Simulation summary

Formula, Space group, Case, Theory, Result, expt.
hexagonal Gd2O3, P-3m1, "Na substituting for Gd, 25% Na", DD-r2SCANH, computed widest gap near the Fermi level 3.273 eV; net spin moment of the cell 19 μB; largest spin moment on one atom 6.947 μB, undoped Gd2O3 (Ia-3): band gap 5.2 eV
Fr₃YLu₂S₆, C2/m, -, r2SCAN+SOC, volume 29.0 Å³/atom, -
Ge₃Bi₂Te₆, Cm, "Se_Te defect (site 4 of 6), 1 in 18", r2SCAN+rVV10, lattice constant a 7.321 Å; lattice constant b 4.228 Å; lattice constant c 21.66 Å; mean distance from the doped site to its 6 nearest neighbours 3.137 Å; change in volume per atom -0.812 %, -
strontium thiogallate, Cccm, "La_Sr defect, 1 in 4", TASK, computed widest gap near the Fermi level 3.532 eV; computed gap between filled and empty levels 0.000 eV, "undoped SrGa2S4 (orthorhombic, Fddd): band gap 4.4 eV"
Ru₃Ir, P6₃/mmc, "Cu_Ru defect, 1 in 18", HSE06, density of states within about 0.4 eV of the Fermi level 0.652 states/eV per atom, -
Pb₄SnS₂Se₃, R3̄m, "(112̄0) face, 4.2 Å film", PBEsol, electron affinity 3.27 eV, -
Ni2AlP, P21/c, "(010) surface, 8.2 Å film", PBEsol, density of states within about 0.2 eV of the Fermi level 0.543 states/eV per atom, -
TiPd2, I4/mmm, -, HSE06, density of states within about 0.4 eV of the Fermi level 0.436 states/eV per atom, -